Calculated properties

## ordered Mg0.5Zn0.5Se (R3m), T = 300 K
r2SCAN+rVV10 results
median free path (heat carriers): 72 nm
median speed (heat carriers): 2.2 km/s
median lifetime (heat carriers): 35 ps

## CaCu2F8 (I422), p-type conduction
r2SCAN + SOC results
remark: The undoped crystal's own electrons and holes change the coefficient by 10 μV/K or more up to 10¹⁸ per cm³ at 900 K, and the second set's often at heavier doping and lower temperature too. Those values hang on the gap, and on giving electrons and holes the same relaxation time. r2SCAN usually makes a gap too narrow. HSE06 gives these bands a gap of 3.84 eV; The holes are so heavy that they may hop rather than move in bands, which the calculation assumes
Seebeck coefficient at 600 K (doping 1e+18 per cm³): 855 μV/K
Seebeck coefficient at 600 K (doping 1e+19 per cm³): 656 μV/K
Seebeck coefficient at 600 K (doping 1e+20 per cm³): 458 μV/K
Seebeck coefficient at 600 K (doping 1e+21 per cm³): 259 μV/K

## ordered Ba0.25Sr0.75ZrO3 (Pm)
r²SCAN results
strongest Raman line: 132 cm-1
strongest Raman line percent of area: 12
strongest Raman line efficiency: 23 ×10⁻⁹ per cm per sr
total Raman efficiency: 190 ×10⁻⁹ per cm per sr
mean electronic permittivity: 4.31

## MgZnO2 (P3m1)
r²SCAN results
remark: without LO-TO splitting
highest zone-center phonon frequency: 652 cm-1